Calculated properties

Calculations on Si(OEt)4 adsorbed on Ru(0001), with a full layer of H in fcc hollows (undissociated, 0.99 molecules/nm²) with vdW-DF2 (remark: not checked against measurements) yield an Ead (negative values indicate attraction to the surface) of -0.80 eV. Calculations on the reaction Al(CH3CH(CH2)CH3)3(g) + RuO4(g) → RuAl(s) + 3/2 CH3CH(CH3)CH3(g) + 3/2 CH3C(CH2)CH3(g) + 2 O2(g) with RPBE//rev-vdW-DF2 (remark: this method missed its lab check, putting depositions too far uphill) yield an electronic energy of reaction of 1.61 eV, a reaction free energy at 200 °C with each gas at 1 bar of -0.66 eV, a reaction free energy at 300 °C with each gas at 1 bar of -1.11 eV and a reaction free energy at 400 °C with each gas at 1 bar of -1.55 eV. Calculations on the dissociation of adsorbed CH₃C(CH₃)OH into adsorbed CH₃C(CH₂)OH and H on Ir(111) with r²SCAN+rVV10//rev-vdW-DF2 (remark: not checked against measurements) yield a ΔrE for separately adsorbed species of -0.40 eV. With DFT (r2SCAN), we obtain for a Zn atom (bonded to 3 O; to 4 O without the defect; 1.73 Å from the defect) at an O vacancy (charge 0; the missing O was bonded to 4 Zn; nearest metals Zn at 1.6 Å, Zn at 1.7 Å, Zn at 1.7 Å, Zn at 1.9 Å and Zn at 3.7 Å) in amorphous Ga-Zn oxide (Ga:Zn = 1:5) (remark: such values missed their lab check; a learned potential made the glass) a ⁶⁷Zn NQCC (C_Q) of 18.1 MHz and an electric field gradient asymmetry parameter of 0.77. Calculations on gaseous TaClBr (name: bromochlorotantalum) with PBE0-D3(BJ)//ωB97X-D3(BJ) (remark: the doublet is spin-contaminated, so the true gap may differ much; a ground state's spin is unsure) yield an electronic spin-state splitting E_doublet − E_quartet of 0.25 eV. With rev-vdW-DF2, we obtain for HCOO adsorbed on Pt(111) a shortest O–Pt bond length between adsorbate and surface of 2.11 Å, a length of the O–C bond in the adsorbed state of 1.26 Å and a length of the C–H bond in the adsorbed state of 1.11 Å. With harmonic transition-state theory on optB88-vdW//rev-vdW-DF2, we obtain for the dissociation of adsorbed NHNH into adsorbed NHN and H on W(110) (remark: the same calculation in rev-vdW-DF2 missed its lab check on barriers) a log₁₀ of the forward rate constant kf (s⁻¹) at 200 °C of 1.9, a log₁₀ of the forward rate constant kf (s⁻¹) at 300 °C of 3.9, a log₁₀ of the forward rate constant kf (s⁻¹) at 400 °C of 5.4, a common logarithm of the rate constant of the back reaction in s⁻¹ per site, at 300 °C and unit coverages of -1.2 and a log10 of the reaction probability per gas-surface collision at 300 °C of 0.0. With RPBE + Boltzmann transport, we obtain for Ni₂ScSi₂ in I4/mmm (remark: the same calculation in r2SCAN missed its lab check) an electrical resistivity due to phonon scattering at 295 K, current along a of 21.7 μΩ·cm, a phonon-limited electrical resistivity along c at 295 K of 11.2 μΩ·cm and a phonon-limited electrical resistivity at 295 K, averaged over directions of 16.5 μΩ·cm. Calculations on a C atom (in C5H8O2; bonded to O and 2 C, and to Ge of the surface) of reacted acetylacetone (enol) (inserted into a surface Ge-Si bond) on dimerized (100) face of Si₀.₅Ge₀.₅, each dimer carrying OH on its silicon atom and H on its germanium atom, with the OH groups zigzagging from side to side along the row (adsorbed at an areal density of 0.82/nm²) with r²SCAN on r²SCAN+rVV10 geometries (remark: one random arrangement of the alloy; other products may be lower) yield a Bader charge on C in the ground state of 0.27 e, a Q_Bader of C (final state, incl. core-hole charge) of -0.60 e and an extra electrons in the adsorbate's Bader volumes with the core hole relative to the ground state (overestimate of charge transfer) of 0.52. With ωB97M-V//ωB97X-D3(BJ), we obtain for loss of C₂H₄⁺ from gaseous AlBr₃(C₂H₄)⁺ to leave neutral AlBr₃ (remark: not checked against measurements) a dissociation energy (T = 0 K) of 1.13 eV. With ωB97M-V//ωB97X-D3(BJ), we obtain for gaseous Co(allyl)(CO)3 (name: (allyl)tricarbonylcobalt) (remark: not checked against measurements; the double hybrid and the other functionals disagree) a VIE of 7.48 eV, an adiabatic IE of 6.75 eV and an adiabatic electron affinity including structural rearrangement of the anion of 0.65 eV. With r²SCAN+rVV10, we obtain for the reaction O-H* + SiMe3Cl → O-SiMe3* + HCl (first ligand exchange) on amorphous SiO2 with 4.1 OH per nm² (1.45 nm² cell) (remark: not checked against measurements; one patch of a glass that a learned potential made; the reference surface relaxed to a lower form) an adsorption energy before reaction, E(adsorbed) − E(separated) of -0.81 eV, a ΔE_rxn from the separated reactants to the separated products of -0.21 eV, a reaction energy at the most stable site found, from separated reactants to separated products of -0.32 eV, a product-complex energy relative to the separated reactants (products adsorbed, not yet desorbed) of -0.55 eV and an energy of desorption of the gaseous product of 0.34 eV. Calculations on the formation of RuH(O)₃(SiH₃O) from RuO₄ and SiH₄ via gas-phase addition with ωB97X-D3(BJ) (remark: a species has a lower, rearranged form) yield an entropy of reaction at 298 K and 1 bar of -109.8 J/(mol K) and a zero-point energy difference (products minus reactants) of 7.5 kJ/mol. With DFT (r2SCAN), we obtain for an O atom (bonded to 4 In; 3.72 Å from the defect) at an O vacancy holding one H (charge +1; as H on metal; the missing O was bonded to 4 In; nearest metals In at 2.2 Å, In at 2.2 Å, In at 2.5 Å, In at 3.1 Å and Zn at 3.4 Å) in amorphous mixed oxide of indium, gallium and zinc in the atomic proportions 10:1:1 (remark: such values missed their lab check; a learned potential made the glass) an electric quadrupole coupling constant C_Q of the O-17 nucleus of -1.25 MHz and an electric field gradient asymmetry parameter of 0.86. With PBE0-D3(BJ)//ωB97X-D3(BJ), we obtain for the reaction RuF₂(CO)₂(g) + e⁻ → RuF₂(CO)⁻(g) + CO(g) (remark: not checked against measurements; a ground state's spin is unsure) a thermodynamic threshold (T = 0 K) of -1.27 eV. Calculations on the Nb(CH₃O)₅* + H* -> Nb(CH₃O)₄* + CH₃OH* step on the Si-terminated NbSi₂(101̄2) slab with r²SCAN+rVV10//rev-vdW-DF2 (remark: the same calculation in rev-vdW-DF2 missed its lab check; the barrier may be far too high, as the path may not begin at the reactant's lowest pose) yield a barrier height from the separately adsorbed reactants of 1.55 eV. With PBEsol ΔSCF on r²SCAN geometries, we obtain for a Hf atom (bonded to 6 O at 1.96 to 2.20 Å and 1 N at 2.57 Å; 2.1 Å from the defect's centre; 2.5 Å into the amorphous HfO2 from the electrode's outer plane) at an O vacancy (2.1 Å into the amorphous HfO2 from the electrode's outer plane) in a stack of TiN(001)/amorphous HfO₂/TiN(001) with an excess of 5.2 O atoms nm⁻² (remark: atoms' shifts narrowly missed their lab check; one small model of the interface; the stack has a lower, rebuilt form; includes a wider rearrangement of the stack; atoms move off their sites; the shift's zero is unsure by a few tenths of an eV; the frozen core made Hf's shifts 21% too large in test molecules) a Hf 4f core-level shift relative to the mean binding energy 3 to 5.5 Å from the metal in defect-free amorphous HfO₂ of -0.14 eV, a Hf 4f binding-energy shift excluding final-state screening, referenced to the average 3 to 5.5 Å from the metal in amorphous HfO₂ without the defect of 0.00 eV and a Hf 4f ΔBE, final-state part (ref. mean line 3–5.5 Å from the metal in defect-free a-HfO₂) of -0.14 eV. Calculations on an As-for-Zr substitution in m-ZrO₂ (charge 0, spin 1/2, about C1 symmetry, nucleus: Zr with 7 O at 2.04 to 2.27 Å, 3.68 Å from the atom with the most spin) with PBEsol on HSE06 geometries (remark: this charge is never the stable one) yield a quadrupolar coupling constant of ⁹¹Zr of 24.0 MHz and a site spin magnetisation (Voronoi-cell integration) of 0.009 electrons. With rev-vdW-DF2//r²SCAN+rVV10, we obtain for the reaction O-H* + MoO2(acac)2 → O-MoO(OH)(acac)2* (MoO2(acac)2 = bis(acetylacetonato)dioxomolybdenum) on amorphous MoO₃ with 4.1 OH/nm² (model of the native oxide on Mo) (1.46 nm² of surface per supercell) (remark: not checked against measurements; one patch of a glass that a learned potential made) a ΔE, separated reactants → adsorbed products of -0.50 eV. Calculations on the reaction [C6H6N]* + HfCl4 → Cl* + [C6H6N]HfCl3 at a full inhibitor layer of aniline (bound by aniline → C6H6N* + H*; 4.5 per nm²) on bare TiSi₂(001) in the C54 phase (in-plane cell area 1.57 nm², pressure of the gas 10 Pa) with transition-state theory on rev-vdW-DF2//r²SCAN+rVV10 (remark: not checked against measurements; from a constrained structure, not a true saddle; the slab has a lower form; with estimated vibrations) yield a lg(r_net / s⁻¹) per site, competing pathways excluded, T = 150 °C of -17.7, a lg(r_net / s⁻¹) per site, competing pathways excluded, T = 250 °C of -14.5 and a lg(r_net / s⁻¹) per site, competing pathways excluded, T = 350 °C of -12.2. With r²SCAN+rVV10, we obtain for the reaction Si-Si + HF → Si-F + H-Si of one molecule with one Si-Si bond in hydrogenated amorphous silicon carbide (a-SiC:H, 42 at.% H, Si₄₀C₄₄H₆₀ cell) (at one 2.47 Å bond picked for a low transition state, with the attacked Si bonded to 3 C and 1 Si, and the leaving Si to 3 C and 1 Si at angles of 101°, 110° and 119° to the bond, with the molecule beside it, before it reacts) (remark: the glass is a bond-switching model) a distance d between the Si at the site of attack and the leaving Si of 2.47 Å, a separation between the Si under attack and the incoming molecule's F of 2.48 Å, a d(F_molecule–H_transferred) of 0.97 Å and a distance between the leaving Si and the transferred H of 3.77 Å. Calculations on wurtzite GaN with titanium substituted on 12.5% of cation sites and a compensating cation-vacancy concentration of 4.17% of cation sites (unstressed, disorder represented by a single Ga₄₀Ti₆N₄₈ quasirandom cell) with hybrid DFT (HSE06) (remark: not checked against measurements) yield a vL along c at constant D of 7.65 km s⁻¹. Calculations on [Ru(C₆H₅N₃)(H₂O)₅]²⁺ in aqueous solution (octahedral, singlet, ligand bound by 1 ring N, protonated at ring N; ligand, in any protonation state: benzotriazole) with B3LYP-D4/C-PCM with 12 explicit outer waters yield an average Ru–N(ring) bond length of 2.012 Å, an average Ru–Ow bond distance of 2.154 Å, a number of hydrogen bonds accepted from the solute by outer-shell water molecules of 10 and a number of HOH···solute hydrogen bonds from the outer waters of 4. With optB86b-vdW, we obtain for a parallel bilayer of HfSe2 on GaSe in AbbA BcA stacking (sites lettered from the bottom, anions in capitals, strained to a common lattice) (remark: not checked against measurements) a potential step ΔV (upper minus lower vacuum) of -58.8 mV, an interlayer shear mode (SM) frequency for rigid layers of 13.8 cm^-1 and an interlayer breathing mode frequency in the rigid-layer approximation of 27.1 cm^-1. Calculations on Y on Si's site in ZrSiO4 in I41/amd with r²SCAN with HSE06 band edges + a polaron self-interaction correction (remark: this method missed its lab check on levels) yield a zero-phonon line energy E_ZPL for capture of an electron by the defect with charge 0 of 4.51 eV, a reorganisation energy λ for electron capture by a centre of charge 0 of 1.52 eV, a mean phonon energy of the q → q − 1 electron-capture transition with q = 0 of 80 meV, a classical nonradiative multiphonon (NMP) barrier for electron capture in charge state 0 of 1.47 eV and a luminescence band width at 300 K for capture of an electron by the defect with charge 0 of 0.86 eV. Calculations on Se on Si's site at the single Shockley stacking fault (3,1) on (0001) in SiC in P6₃mc (4H stacking, Zhdanov indices ordered towards the Si face, total charge 0 e) with r²SCAN (VASP) (remark: not checked against measurements; a lower structure may be missing) yield a segregation energy E_seg from a cubic site in the bulk to the site nearest the stacking-fault plane (negative values indicate attraction) of 0.136 eV and a ΔE_seg (most stable site near the fault vs. bulk cubic site, < 0 if bound) of -0.070 eV. With LAK ΔSCF on r²SCAN geometries, we obtain for a random atom in low-density amorphous structure of InGaZnO₄ at 5.53 grams per cubic centimetre (non-defective) (remark: not checked against measurements; a learned potential made the glass) an avg. ΔBE(O 1s) (10 sites bonded to 1 In + 1 Ga + 1 Zn, vs. mean O BE of the defect-free film) of -0.14 eV, an avg. ΔBE(O 1s) (4 sites bonded to 1 In + 1 Ga + 2 Zn, vs. mean O BE of the defect-free film) of 0.27 eV, a ΔEB(Zn 2p) relative to the Zn average in the defect-free film (mean of 16 sites) of 0.00 eV, a Zn 2p core-level binding energy shift relative to the Zn average in the defect-free film (minimum over 16 sites) of -0.39 eV, a Zn 2p core-level binding energy shift relative to the Zn average in the defect-free film (maximum over 16 sites) of 0.35 eV and a 1σ spread of the Zn 2p core-level binding-energy shift over 16 sites of 0.22 eV. With rev-vdW-DF2//r²SCAN+rVV10, we obtain for the reaction OH(surface) + HCl(g) → Cl(surface) + H2O(g) on hydroxylated bixbyite In2O3(111), with 3.4 bridging OH per nm², after replacing 0.6 OH per nm² by Cl (1.78 nm² cell) (remark: not checked against measurements) a mean differential reaction energy over the range from zero to this coverage of -0.95 eV. With transition-state theory on rev-vdW-DF2//r²SCAN+rVV10, we obtain for the reaction BuSH → SBu* + H* (by S-H scission; BuSH = butanethiol) on bare Mo(110) (1.12 nm² cell, gas at 10 Pa) (remark: this method missed its lab check on sticking probabilities) a lg(r_net / s⁻¹) per site, competing pathways excluded, T = 150 °C of 4.4, a lg(r_net / s⁻¹) per site, competing pathways excluded, T = 250 °C of 4.4, a lg(r_net / s⁻¹) per site, competing pathways excluded, T = 350 °C of 4.3 and a lg(r_net / s⁻¹) per site, competing pathways excluded, T = 450 °C of 4.3. With transition-state theory on PBE0-D3(BJ), we obtain for the gas-phase reaction NbBr5 + NH3 → NbBr4(NH2) + HBr (remark: not checked against measurements; the barrier from the reactants' complex may be much higher) a common logarithm of the pseudo-unimolecular rate constant in s⁻¹ at 200 °C with the co-reactant at 100 Pa of -1.2, a common logarithm of the pseudo-unimolecular rate constant in s⁻¹ at 300 °C with the co-reactant at 100 Pa of -0.6 and a common logarithm of the pseudo-unimolecular rate constant in s⁻¹ at 400 °C with the co-reactant at 100 Pa of -0.1. Calculations on interstitial H next to interstitial H in Cu2O in Pn-3m (in its lowest form at each charge) with HSEsol (remark: the supercell may bias an open shell's anisotropy; not checked against measurements) yield a min eig(Pij), elastic dipole tensor, q = +1, EF − E_VBM = 0 (positive for expansion) of 9.9 eV, a middle of the three eigenvalues of the elastic dipole P, charge state q = +1, Fermi level pinned at the VBM, P > 0 for expansion of 11.0 eV and a P1 in the +1 charge state for EF = Ev (elastic dipole principal values ordered P1 ≥ P2 ≥ P3, positive for dilatation of the crystal) of 12.6 eV. Calculations on an O atom (bonded to 3 In and 1 Zn; to 3 In without the defect; 3.89 Å from the defect) at an O vacancy (charge +2; the missing O was bonded to 2 In, 1 Ga and 1 Zn; nearest metals In at 2.3 Å, In at 2.3 Å, Zn at 2.5 Å, Ga at 2.9 Å and In at 3.3 Å) in amorphous mixed oxide of indium, gallium and zinc in the atomic proportions 5:1:3 with DFT (r2SCAN) (remark: not checked against measurements; a learned potential made the glass; the structure isn't a minimum in HSE06; includes a lasting rearrangement of the glass; without the cell's charged background, about 0.2 eV higher per unit of positive charge; with the core hole its sign may differ) yield an initial-state O 1s core-level binding energy shift relative to the O average in the defect-free film of -0.47 eV and a ΔEB(O 1s, initial state) with respect to the same site in the defect-free cell of 0.34 eV.